Computed values

According to PBEsol, a two-dimensional (2D) nanosheet of ordered In₀.₅Ga₀.₅S₀.₂₅Se₀.₇₅ (in-plane εxx = εyy = -0.75%) has an electron effective mass of 0.21 mₑ. At the WC level, ordered Ba₀.₅Ca₀.₅TiO₃ [P4/mmm, tetragonal] shows an electron effective mass of 0.55 mₑ. At the vdW-DF-C09 level, ordered InTe₀.₅Se₀.₂₅S₀.₂₅ [P3m1, trigonal] (under biaxial strain of -1.5% in the (0001) plane) shows an electron effective mass of 0.06 mₑ. At the RPBE level, trirutile magnesium ditantalate (+3.6% strain applied along the [001] axis) (remark: doubtful: the k-points may have missed a band edge, or a crossing of bands) shows an electron effective mass of 1.32 mₑ. According to GLLB-SC, cubic perovskite CaSnO3 [Pm-3m] has an electron effective mass of 0.26 mₑ. At the r2SCAN+rVV10 level, Mg4Ga2O7 [P63/mmc] (at 4 GPa) shows an electron effective mass of 0.32 mₑ. At the PBEsol level, Cu2GaAlO4 [P-3m1] (-0.5% uniaxial strain along [11-20]) shows an electron effective mass of 0.54 mₑ. At the PBE level, NbBiBa₂O₆ [Amm2, orthorhombic] (remark: doubtful) shows an electron effective mass of 2.54 mₑ.